Crystal  Space group  System  Functional  Result
Bi4S3  R-3m  keeping the Bi4Se3 lattice  r2SCAN+D3(BJ)  avg. NN distance rNN 2.882 Å; mean distance between the S site and its first-shell neighbors 2.908 Å
rhombohedral As2Te3  -  +1.6% (0001) biaxial strain, out-of-plane dimension fixed  r2SCAN+D3(BJ)  avg. NN distance rNN 2.876 Å; shortest Te nearest-neighbour distance 2.846 Å; maximum first-shell Te–neighbour separation r_max 2.995 Å